At the ωB97M-V/SMD//B3LYP-D4 level, the aqueous cleavage of the Hf-O bond of Hf(OH)3-OAl(OH)2(H2O) (a cluster model of doped or mixed HfO2) by H2O2 (keeping its O-O bond) (3 further explicit waters, etchant at 1 mol/L, a path on which the metal first binds the new group) (remark: this method missed its lab check; includes the metal's uptake of water; the metal may hold too few waters; forms with a further bridge, which can be much lower, were left out) shows a G(product complex) − G(separated reactants) at 25 °C of -76.5 kJ mol⁻¹. According to r2SCAN+rVV10, AlEt3 adsorbed on θ-TaN(0001), with a full layer of NH in the places of the next N (coverage 1.12 per nm², intact) (remark: an idealized termination) has a shortest interfacial Al-N bond, adsorbate Al to substrate N of 2.06 Å and a largest change in Al-C bond length on adsorption of 0.060 Å. At the PBEsol ΔSCF on r2SCAN+rVV10 geometries level, an N atom (in C8H26N4Zr; bonded to H, 2 C and Zr; donating an H bond to O; one of 2 alike) of reacted Zr(NMe2)4 (turned into C8H26N4Zr (with H2 from the slab, on O)) on hydroxylated monoclinic HfO2(001) surface (7.6 bridging OH/nm²) (coverage 0.95 per nm²) (remark: not checked against measurements; other products may be lower) shows a N 1s core-level shift relative to N bonded to 2 C and Zr in gas-phase Zr(NMe2)4 of 1.54 eV. According to rev-vdW-DF2, the band of the antisymmetric Si-N stretch of NH bonded to two Si (2 modes per cell) at the reacting site before the step N-H* + HfBr4 → N-HfBr3* + HBr on β-Si3N4(0001) surface terminated with 6.0 NH2 and 6.0 NH per nm² (1.5 nm² cell) has an average length of the bonds undergoing the stretching vibration of 1.718 Å. At the PBEsol ΔSCF on r2SCAN+rVV10 geometries level, an O atom (in C3H9O4Si; bonded to 2 O) of the adsorbed product of the step O-SiMe2(OMe)* + O3 → O-SiMe(OMe)(OOOMe)* (earlier: SiMe2(OMe)2 binds at O-H and loses OMe as MeOH) on (101) face of alpha-cristobalite SiO2 carrying 4.9 hydroxyls per square nanometre as single silanols (coverage 0.61 per nm²) (remark: not checked against measurements; the product may have lower forms; less sure, as electrons probably drifted into a level that the hole pulls down) shows an O 1s BE shift relative to gas-phase O3, O bonded to 2 O of -6.37 eV. According to DFT (r2SCAN), Pca2₁ Hf0.5Zr0.5O2 with Ca on 6.25% and Ta on 12.5% of the cation sites (stress-free, one quasi-random Hf13Zr13Ta4Ca2O64 cell, single domain, axis 1 the long one and 3 along the polarization as counted from fluorite) (remark: not checked against measurements) has an elastic modulus C11 of 332 GPa, an elastic modulus C22 of 378 GPa, an elastic modulus C33 of 367 GPa, an elastic modulus C23 of 124 GPa, an elastic modulus C13 of 95 GPa and an elastic modulus C12 of 127 GPa. According to ωB97M-V/SMD//B3LYP-D4 with 12 explicit outer waters, aqueous-phase [Mo(SO4)(H2O)5]+ (octahedral, quartet, ligand bound by 1 sulfuryl O; ligand, in any protonation state: sulfate) has an intrinsic atomic orbital charge summed over the explicit outer waters of 0.54 e. According to hybrid DFT (HSE06), the W interstitial in ordered AlSb0.125As0.875 (space group F-43m) (an ordered alloy, with the pure elements as reservoirs) (remark: a lower state may be missing; a hybrid suits this metal reservoir poorly; not checked against measurements) has a defect formation energy E^f for a mid-gap Fermi level of 3.95 eV, a ground-state defect charge for EF − EV = Eg/2 of 1 e, an E_f(q = +2, EF = E_VBM) of 2.77 eV, an E_f(q = +1, EF = E_VBM) of 3.12 eV and an E_f(q = 0, EF = E_VBM) of 4.14 eV. According to hybrid DFT (HSE06), Ga on Si's site next to interstitial Mn in diamond cubic Si (space group Fd-3m) (charge +1, spin 5/2, about C3v symmetry, nucleus: Si with 4 Si at 2.35 to 2.36 Å, 4.48 Å from the atom with the most spin, mean of 6 alike) (remark: the isotropic part lacks core polarization) has a ²⁹Si Fermi contact term of -1.24 MHz and a b(²⁹Si) (A∥ = a + 2b) of -0.24 MHz. According to r2SCAN on HSE06 geometries, O on N's site next to Ti on Al's site in wurtzite AlN (space group P63mc) (charge 0, spin 1, about Cs symmetry, nucleus: Al with 4 N at 1.84 to 1.90 Å, 3.16 Å from the atom with the most spin, mean of 2 alike) has a ²⁷Al nuclear quadrupole coupling constant (NQCC) of -3.43 MHz and a net spin within the atom's Voronoi cell of 0.008 electrons. At the HSE06 on r2SCAN geometries level, a Ga atom (neighbours O at 1.81, 1.84, 1.86 and 1.90 Å; nearest metal In at 2.93 Å; 1.99 Å from the defect) at an O vacancy (charge +2; the missing O was bonded to 1 In and 2 Ga; nearest metals Ga at 1.7 Å, Ga at 2.0 Å, In at 2.5 Å, Ga at 3.0 Å and Ga at 3.0 Å) in indium gallium oxide (amorphous, 1 In per 2 Ga) (remark: such values missed their lab check; a learned potential made the glass) shows a ⁷¹Ga quadrupole coupling constant (C_Q) of -14.8 MHz and an asymmetry parameter of the nuclear quadrupole interaction of 0.63. According to rev-vdW-DF2, one adsorbed Re atom on the bare (110) surface of GaAs (unreacted with the surface) (remark: the same calculation in r2SCAN+rVV10 missed its lab check) has an Eb = E_slab + E_atom − E_slab+atom of 4.00 eV. According to DFT (r2SCAN), Ni_i migration in Ta5N6 (space group P6_3/mcm) has a q_Bader(Ni) at the transition state of 0.37 e, a local magnetic moment on Ni in the transition state of 0 Bohr magnetons, a transition-state relaxation volume of 12.1 Å3 and a minimum Ni-N distance at the transition state of 1.80 Å. According to TASK, near-interfacial C-site Si in the SiO2/4H-SiC(11-20) system (2.0 Å into the 4H-SiC from interface 1, at a site bonded to 4 Si) (remark: one site in one model; includes a wider rearrangement of the stack; the same calculation in HSE06 missed its lab check) has a thermodynamic transition level ε(+2/+1) relative to the 4H-SiC valence band maximum of 0.44 eV and a thermodynamic transition level ε(+1/0) relative to the 4H-SiC valence band maximum of 0.32 eV. At the hybrid DFT (HSE06) level, a defect pair of the Al vacancy and the H interstitial in θ-Al2O3 (space group C2/m) (charge +1, spin 3/2, on the Al site with 4 O at a mean 1.77 Å, about Cs symmetry, nucleus: H with 1 O at 0.96 Å, part of the defect, 6.31 Å from the atom with the most spin) shows a ¹H A-tensor principal component of least magnitude of -0.53 MHz, a ¹H A-tensor principal component of second-largest magnitude of -1.23 MHz and a largest-magnitude principal value of the ¹H hyperfine tensor of 1.71 MHz. At the r2SCAN+rVV10//rev-vdW-DF2 level, the reaction Ni(EtCp)2(g) + 5 CH3CH(CH3)OH(g) → Ni(s) + 5 CH3C(CH3)O(g) + 7 C2H4(g) (remark: this method missed its lab check, putting depositions too far uphill) shows an E_elec(products) − E_elec(reactants) of 5.97 eV, a Gibbs free energy change at 200 °C for gaseous reactants and products each at 1 bar of 0.19 eV, a Gibbs free energy change at 300 °C for gaseous reactants and products each at 1 bar of -0.86 eV and a Gibbs free energy change at 400 °C for gaseous reactants and products each at 1 bar of -1.90 eV. At the DFT (r2SCAN) level, an In atom (bonded to 6 O; 3.42 Å from the defect) at interstitial H (charge +1; as a hydroxyl; nearest metals Zn at 2.3 Å, In at 2.5 Å, In at 2.6 Å, In at 2.8 Å and In at 2.9 Å) in indium zinc oxide (amorphous, 1 In per 2 Zn) (remark: not checked against measurements; a learned potential made the glass; without the cell's charged background, about 0.2 eV higher per unit of positive charge; with the core hole its sign may differ) shows an initial-state In 1s core-level shift (CLS) from the mean In binding energy in the defect-free film of -0.12 eV and a defect-induced initial-state shift in the In 1s binding energy of the same atom of 0.07 eV. At the DFT (r2SCAN) level, Mn on the Ni site at the coincidence interface between NiAl(110) and Si-terminated 3C-SiC(111) (substituting for Ni 0.7 Å from the interface plane, one solute atom per 1.16 nm², matched at 10:14 surface cells, rotated by 10.9°, SiC strained by 1.4% and -0.6%) (remark: not checked against measurements; an idealized interface, with no sites tried inside the SiC) shows a segregation energy E_seg (zero: solute substituting in bulk NiAl, negative: bound) of -0.63 eV. According to HSE06-D3(BJ)//r2SCAN+rVV10, the reaction N2H4 → NHNH2* + H* (dissociative adsorption) on bare (10-10) surface of wurtzite ZnO (1.34 nm² cell) (remark: r2SCAN+rVV10 missed its lab check on barriers; a lower path may exist) has an Ea (relative to the adsorbed state) of 0.69 eV, a transition state energy with respect to the isolated reactants of -1.15 eV and an activation energy for the back reaction of 0.48 eV. At the DFT (r2SCAN) level, an O atom (bonded to 1 In and 2 Ga; 3.76 Å from the defect) at an O vacancy (charge +2; the missing O was bonded to 1 In and 2 Ga; nearest metals In at 1.8 Å, Ga at 2.2 Å, Ga at 2.5 Å, In at 3.2 Å and Ga at 3.5 Å) in amorphous oxide with a metal composition of In:Ga:Zn = 1:4:1 (remark: such values missed their lab check; a learned potential made the glass; includes a lasting rearrangement of the glass) shows a ¹⁷O quadrupole coupling C_Q (eQV_zz/h) of 6.12 MHz and an asymmetry parameter of the nuclear quadrupole interaction of 0.10. According to DFT (r2SCAN), a Ga atom (bonded to 5 O; to 4 O without the defect; 3.34 Å from the defect) at an O vacancy (charge +2; the missing O was bonded to 3 Ga; nearest metals Ga at 1.8 Å, Ga at 2.0 Å, Ga at 2.3 Å, Ga at 2.5 Å and Ga at 3.2 Å) in indium gallium oxide (amorphous, 1 In per 5 Ga) (remark: such values missed their lab check; a learned potential made the glass; includes a lasting rearrangement of the glass) has a ⁷¹Ga quadrupole coupling constant (C_Q) of 25.3 MHz and an asymmetry parameter of the nuclear quadrupole interaction of 0.67. At the HSE06 ΔSCF on r2SCAN geometries level, an O atom (neighbours Zn at 2.00 Å (which has 4 O), Zn at 2.03 Å (4 O), In at 2.18 Å (6 O), In at 2.40 Å (6 O)) in amorphous oxide with a metal composition of In:Ga:Zn = 5:1:6 (defect-free, quenched sample 6) (remark: not checked against measurements; a learned potential made the glass) shows an O 1s XPS binding energy shift vs. the mean over O atoms in the defect-free film of -0.22 eV. According to PBEsol with spin–orbit coupling + Landauer transport, H solute at the Σ9 (221)[1-10] STGB in fcc Ir (interstitial, 2.25 solute atoms per nm²) (remark: the same calculation in r2SCAN missed its lab check on pure metals' clean boundaries; may not be converged) has a solute-induced increase in specific grain boundary resistance of 0.022 fΩ m², an AR of 0.693 fΩ m², a mean electron reflection probability of 56.5 % and a Landauer conductance per unit cross-sectional area of 0.8143 ×10¹⁵ S/m². At the DFT (r2SCAN) level, an extra Cs atom in amorphous Si2N2O (charge +1, mean over cells' lowest sites) (remark: a learned potential made the glass; the guest binds to a flaw of the glass in some cells) shows a net atomic charge of Cs from Bader analysis of 0.86 e and a net spin magnetization of 0.0 Bohr magnetons.